Crystal & Symmetry & Case & Method & Remark & Energy of substitution [eV] \\
\hline
CoNi$_{2}$Ga$_{3}$ & No. 123 & manganese substitutional on cobalt (MnCo), 1/4 substitution & r²SCAN & - & 0.1 \\
C15 TiCo2 & Fd-3m & Mg substituting for Co, 1 in 16 & HSE06 & - & 0.7 \\
MgCo$_{6}$Zn$_{6}$ & No. 12 & gold substitutional on cobalt (AuCo) (site 1 of 2), 1/12 substitution & r²SCAN & doubtful: it includes the strain energy of another functional's geometry & 0.2 \\
NaScAg$_{2}$Cl$_{6}$ & No. 146 & mercury substitutional on silver (HgAg) (site 2 of 2), 1/8 substitution & GGA-PBEsol & - & 0.8 \\